DFT results

Formula & Space group & Method & Calculated energy gap [eV] \\
\hline
MgTiIrAl & F-43m & B1WC & 1.77 \\